Computed values

Compound, Case, Theory, Remark, Initial-state O 1s binding energy relative to the average for oxygen in the defect-free film [eV], Initial-state chemical shift of the O 1s XPS binding energy from the same atom's defect-free value [eV]
amorphous InGaZnO4 (cooled at 270 K/ps), "O atom (of a hydroxyl; neighbours Ga at 1.89 Å (which has 5 O), In at 2.27 Å (6 O), Ga at 2.31 Å (5 O); H at 1.002 Å; 1.0 Å from the defect) at interstitial H (charge +1; as a hydroxyl; nearest metals Ga at 2.5 Å, Ga at 2.6 Å, Ga at 2.7 Å, In at 2.8 Å and Zn at 2.8 Å)", DFT (r2SCAN), "not checked against measurements; a learned potential made the glass; without the cell's charged background, about 0.2 eV higher per unit of positive charge; with the core hole its sign may differ", 0.63, 1.22